α-cristobalite SiO2(101) with 4.9 single silanols per nm², band of the antisymmetric Si-Cl stretch of Cl bonded to Si (2 modes per cell) at the reacting site after the step O-H* + Si(nPr)Cl3 → O-SiCl3* + C3H8, 1.6 nm² cell by PBEsol (remark: such values missed their lab check in r2SCAN+rVV10; the product may have lower forms) → intensity-weighted average harmonic wavenumber 600 cm-1
Si(100)-(2×1):H,NH₂ (one of each per dimer, NH₂ at the same end of every dimer in a row), loss peak (mostly the Si-H stretch of SiH bonded to three Si) in the infrared difference spectrum (after less before, reacting groups only, field normal to the surface, 20 cm-1 line width) of the step N-H* + HfCl4 → N-HfCl3* + HCl, in-plane cell area of 1.2 nm² by r2SCAN+rVV10 (remark: the product may have lower forms) → harmonic wavenumber 2127 cm-1